Calculated properties

formula; symmetry; method; remark; E_mix (ref. InGa4As4Sb and InGa4N4Sb, both Cm) [meV atom⁻¹]
As3Ga4InNSb; No. 8; SCAN+rVV10; doubtful: it includes the strain energy of another functional's geometry; 38.99
AsGa4InN3Sb; No. 8; SCAN+rVV10; doubtful: it includes the strain energy of another functional's geometry; 102.4